Task: estimate the r2SCAN result for a Bi_C center in Ta2C (ditantalum carbide) (#164).
Answer: QTAIM atomic charge q(Bi) -0.70 e, local magnetic moment on Bi 0 μ_B, defect relaxation volume 24.5 Å³, minimum Bi-Ta distance 2.54 Å and minimum Bi-C distance 3.14 Å

Q: What does r2SCAN give for vacancy-mediated migration of bismuth in IrSi (iridium monosilicide) (#62) (on Si's site, paired with a vacancy of Si, axes b < a < c)?
A: The QTAIM charge of Bi in the ground-state configuration is 0.68 e, the Bi magnetic moment in the lowest-energy configuration is 0 μ_B, the defect relaxation volume in the ground state is 7.6 Å³, the minimum Bi-Ir distance in the ground state is 2.60 Å and the minimum Bi-Si distance in the ground state is 2.78 Å.